First-principles data

According to r²SCAN, a 2D sheet of orthorhombic NbTe3 (Cmcm, orthorhombic) (1 layer) has a near-Fermi-level density of states (DOS, window half-width ≈ 0.2 eV) of 0.446 states/eV per atom.

According to r2SCAN+SOC, a (010)-oriented surface of monoclinic Zr2S3 (C2/m, monoclinic) (10.7 Å film) (remark: doubtful: it includes the strain energy of another functional's geometry) has an E_surf of 0.8 J m-2.

According to LDA, H_O in plattnerite (PbO2) (1 in 16) (remark: doubtful: it includes the strain energy of another functional's geometry) has a substitutional energy of 2.2 eV.

At the r2SCAN+SOC level, Zn_Al (3-fold site) in hexagonal Ba2Sr3Al5Sn (P-6m2, hexagonal) (1 in 20) (remark: doubtful) shows a near-Fermi-level density of states (DOS, window half-width ≈ 0.4 eV) of 0.345 states/eV per atom.

According to GGA-PBEsol, a (100)-oriented surface of tetragonal ScZrS (P4/nmm, tetragonal) (5.4 Å film) has a near-Fermi-level density of states (DOS, window half-width ≈ 0.2 eV) of 0.877 states/eV per atom.

According to HSE06, Mg_In in orthorhombic In2Ga3As4Sb (F222, orthorhombic) (1 in 6) has a substitutional energy of -0.1 eV.

At the SG4 level, a (11-20)-oriented surface of trigonal CrMoCN (P-3m1, trigonal) (4.1 Å film) shows a near-Fermi-level density of states (DOS, window half-width ≈ 0.2 eV) of 0.781 states/eV per atom.

At the GGA-PBEsol level, a neutral Na-on-K antisite in KNaSmNbO5 (P4/nmm) (36-atom cell, from the pure elements) shows an E_f of 0.4 eV.

At the r²SCAN level, a (100)-oriented surface of tetragonal InGa2As2Sb (I-4m2, tetragonal) (8.4 Å film) shows an E_surf of 0.6 J m-2.

According to optPBE-vdW, a (11-20)-oriented surface of rhombohedral Cs3GaF6 (R-3, rhombohedral) (13.4 Å film) has an electron affinity of 2.1 eV.

At the HSE06 level, Ge substituting for Ga (site 2 of 6) in a sheet of Ga6Te5Se (1 in 18) (remark: doubtful: it includes the strain energy of another functional's geometry) shows a substitutional energy of 1.6 eV.

According to r²SCAN, Si_P in chalcopyrite ZnSnP2 (I-42d, tetragonal) (1 in 16) has a unit-cell edge length a of 5.638 angstrom, a c-axis lattice parameter of 11.41 angstrom, an average distance from the dopant site to its 4 nearest neighbors of 2.483 angstrom and an atomic volume change ΔΩ/Ω0 of 0.329 %.